Crystal & Space group & Theory & Result \\
\hline
La6Rh3Pt & P21/m & DFT (r2SCAN) & average volume per atom 29 Å³/atom \\
MgAuSb & F-43m & DFT (r2SCAN) & formation energy from the elements -0.5 eV per atom \\
BaAl2Sb2O7 & R32 & r2SCAN+rVV10 & ρ_calc 4.46 g/cc; E_hull (compound itself excluded from the hull) 26 meV atom⁻¹; cohesive energy per atom 5.49 eV per atom \\
BiInO4 & Cmmm & r2SCAN+rVV10 & formation energy from the elements -1.4 eV per atom \\